NH₂/NH-terminated β-Si₃N₄(0001) (6.0 NH₂ nm⁻², 6.0 NH nm⁻²), band of the N-H stretch of hydrogen-bonded NH2 bonded to Hf and Si (the higher in wavenumber of 2 such; one mode per cell) at the reacting site before the step N-H* + N-Hf(NH2)3* → (N)2Hf(NH2)2* + NH3 (earlier: HfCl4 binds at N-H and loses Cl as HCl, then NH3 replaces the grafted group's Cl with NH2, releasing HCl (three times)), 1.5 nm² surface cell by PBEsol (remark: such values missed their lab check in r2SCAN+rVV10) => harmonic frequency 3119 cm⁻¹
N diffusion along the Σ = 5 symmetrical [001] tilt boundary on the (310) plane in body-centred cubic W by PBEsol (remark: the same calculation in r2SCAN missed its lab check) => ΔE for moving the solute from its most stable bulk W site to the segregation site (negative = downhill) -2.38 eV
first intermediate in the aqueous cleavage of the Si-N bond of Si(NHSiH3)(NH2)2-NHSiH3 (a cluster model of silicon nitride) by OH⁻ with N(CH3)4⁺, 3 further explicit waters, etchant at 1 mol/L, its parts already together, associative path; at this point: adduct by B3LYP-D4/C-PCM => Si(central)–N(leaving) bond length 1.765 Å, new Si–O bond length 1.853 Å, angle of the new bond relative to the bond to the leaving group 87 degrees
a shorted capacitor of polar (Pca21) HfO2 (001) between W(110) electrodes, 8 cation planes thick, bcc W strained to fit the film, abrupt single-domain model, polarization counted from cubic fluorite, with 1 O removed for each outermost cation at its top interface, polarized toward the top interface by r²SCAN+rVV10 (remark: the same calculation in HSE06 missed its lab check) => Φ_n (P pointing away from the interface) 1.64 eV, electron barrier height for polarization directed toward the interface 0.69 eV, depth of the valence-band maximum below the electrode Fermi level (P away from the interface) 3.28 eV, hole injection barrier at the electrode to which the polarization points 4.23 eV